PtAg<sub>2</sub>Cu<sub>3</sub> (space group Cm, No. 8)
functional: DFT-PBEsol
shortest Cu–neighbor distance in the first coordination shell: 2.583 angstrom
distance from Cu to its farthest first-shell neighbor: 2.780 angstrom

Cs<sub>2</sub>CuSbF<sub>6</sub> (space group P4/mmm, No. 123), at 10 GPa
functional: DFT-PBEsol
remark: doubtful
shortest Cu–neighbor distance in the first coordination shell: 2.094 angstrom

CuFePt<sub>2</sub>F<sub>12</sub> (space group P-1, No. 2)
functional: DFT-PBEsol
remark: doubtful
shortest Cu–neighbor distance in the first coordination shell: 2.017 angstrom
distance from Cu to its farthest first-shell neighbor: 2.035 angstrom

In<sub>3</sub>Cu<sub>5</sub>O<sub>4</sub> (space group Cm, No. 8)
functional: DFT-r2SCAN
shortest Cu–neighbor distance in the first coordination shell: 1.786 angstrom
distance from Cu to its farthest first-shell neighbor: 1.877 angstrom